DFT results

rev-vdW-DF2 gives CH₂CH₂OH on Mo(110) with 5.3 preadsorbed I atoms per nm² (1.12 nm² of surface per periodic cell) (remark: this method missed its lab check on clean surfaces) a formation energy (against CH4(g), H2O(g) and H2(g)) of 1.62 eV and a change in adsorption energy from the clean surface (positive if weaker) of 0.73 eV.